Simulation summary

Ba3Au2 (P4/mbm, #127) by r2SCAN meta-GGA → logarithmic mean energy of the phonons that couple in r2SCAN 5.0 meV, product of λ and the phonons' mean square energy 13 meV²
Bi2Pd2Te5 (P-3m1, #164) by r2SCAN meta-GGA → calculated band gap 0.00 eV
Nb6Cu4Ga3 (P212121, #19) by r2SCAN meta-GGA → volume 15.0 Å³/atom
Sn2TaF9 (P-3m1, #164) by HSE06 hybrid DFT → net moment 0.00 μB/atom
Lu2NBr2 (R-3m, #166) by rev-vdW-DF2 → density 8.36 g/cm³, energy above competing phases -6 meV/atom, states at Fermi level 0.27 per eV per atom
beryllium titanate (Pmc21, #26) by r2SCAN meta-GGA → volume 11.3 Å³/atom
CaPtSi (Pnma, #62) by r2SCAN meta-GGA → share of sunlight that a flat surface absorbs 41 %, plasmonic quality −ε1/ε2 at 350 nm 0.03, reflectance at 350 nm 39 %, transmittance of daylight through a film 10 nm thick 45 %, contrast of the reflectance between polarisations at 350 nm 12 points, ratio of the second-greatest to the greatest of the three principal plasma energies 0.80
CsSrPSeS3 (Pnma, #62) by r2SCAN+rVV10 → volume 28.8 Å³/atom
GeAs4S4 (I41/a, #88) by r2SCAN+rVV10 → lowest optical vibration at Γ 36 cm⁻¹, highest vibration at Γ, with the longitudinal shift 398 cm⁻¹, polar coupling factor 1/ε∞ − 1/ε0 0.0255
BiReO4 (Cmcm, #63) by r2SCAN meta-GGA → net moment 0.00 μB/atom
CaPrCo2O6 (R32, #155) by r2SCAN meta-GGA → energy of formation -2.25 eV/atom
CsLiBeCl4 (I-4), start: r²SCAN by G0W0@r2SCAN → least direct gap by G0W0 from r2SCAN 9.12 eV, excess of the least direct gap over the band gap by G0W0 from r2SCAN 0.00 eV
Yb2PdAg2Zn4 (P1) by r2SCAN meta-GGA → net moment 0.00 μB/atom
Ca3B2N4 (Pm-3m, #221) by r2SCAN meta-GGA → energy of formation -1.33 eV/atom; vs observed: Ca3B2N4 (phase not stated): formation enthalpy -1062.1 kJ/mol (298 K, oxide melt solution calorimetry)
AgZr2S3Cl3 (P31m, #157) by r2SCAN+rVV10 → density 3.68 g/cm³, energy above competing phases 25 meV/atom, cohesive energy 4.79 eV/atom
LuIr2Be2 (I4/mmm, #139) by DFT (PBEsol) → volume 14.3 Å³/atom
SrPd2Ag3 (Amm2, #38) by r2SCAN meta-GGA → calculated band gap 0.00 eV
YOs2B2 (Fddd, #70) by r2SCAN meta-GGA → energy of formation -0.54 eV/atom
LiW3Se9 (P1, #1) by r2SCAN+rVV10 → volume 23.5 Å³/atom
Cu3Tl2Al8Pb2 (I4/mmm, #139) by r2SCAN meta-GGA → volume 20.6 Å³/atom
Tb3CuSnSe7 (P63) by r2SCAN, of the electrons alone, at long wavelengths → refractive index 2.908, birefringence 0.006
LuMgIn (P-62m) by r2SCAN, from the Fermi surface → mean plasma frequency 2.30 eV
Cd3IBr5 (Pmn21, #31) by r2SCAN meta-GGA → calculated band gap 2.26 eV
half-Heusler MgCuBi (F-43m, #216) by DFT (PBEsol) → resistivity at 300 K of a square wire 8 nm wide, with spin-orbit coupling 37.7 μΩ cm